Simulation summary

PbO2 [Pnma] by DFT-LDA → density of electronic states g(E) within roughly 0.4 eV on either side of the Fermi level 0.533 states/eV per atom
famatinite-type Cu3SbSe4, Sb-site As, 1 in 4 by DFT-LDA → density of electronic states g(E) within roughly 0.4 eV on either side of the Fermi level 0.380 states/eV per atom